Calculated properties

Formula & Symmetry & System & Method & Remark & Result \\
\hline
FePd9Zn2 & P4/mmm & - & GGA-PBEsol & - & density of states within about 0.4 eV of the Fermi energy 0.873 states/eV per atom; spin polarisation in the vicinity of the Fermi level -13.16 %; maximum atom-resolved spin moment 3.103 μB \\
HfTiSn4Al6 & I-42m & - & HSE & - & density of states within about 0.4 eV of the Fermi energy 0.306 states/eV per atom \\
NaRuFeP₂ & F222, no. 22 & I4̄m2 ordered phase & GGA-PBEsol & doubtful: it relaxed to a cell whose proportions differ from the given one's by over 8% & density of states within about 0.4 eV of the Fermi energy 0.560 states/eV per atom \\
Zr₃Ni₄Ge₂Si₂ & Immm, no. 71 & - & HISS & - & density of states within about 0.4 eV of the Fermi energy 0.252 states/eV per atom \\
C₂₀H₁₆Br₄FeS₈Se₈ & P1̄, no. 2 & [010] axis strained uniaxially by -1% & SOGGA & - & density of states within about 0.4 eV of the Fermi energy 0.127 states/eV per atom; spin polarisation in the vicinity of the Fermi level -43.91 %; maximum atom-resolved spin moment 3.609 μB \\
Ga₅AlN₃As₃ & P3m1, no. 156 & keeping the In₅AlN₃As₃ lattice & MVS & - & density of states within about 0.4 eV of the Fermi energy 0.121 states/eV per atom \\
Mn₂₃B₆ & Fm3̄m, no. 225 & at 1.5 GPa & r²SCAN & doubtful & density of states within about 0.4 eV of the Fermi energy 0.722 states/eV per atom; spin polarisation in the vicinity of the Fermi level 4.35 %; maximum atom-resolved spin moment 3.476 μB \\
ZrNb₂WSe₈ & Pmm2, no. 25 & keeping the VNb₂WSe₈ lattice & rVV10 & - & density of states within about 0.4 eV of the Fermi energy 0.594 states/eV per atom \\